Simulation summary

1. Ge_Al near the a-Al2O3/a-InGa3Zn2O8 interface, distance to interface 1 = 0.1 Å, in a-InGa3Zn2O8, O coordination number 5: HSE06 (remark: one site in one model; shallow levels aren't counted) charge state stable throughout the band gap of amorphous InGa3Zn2O8 1 e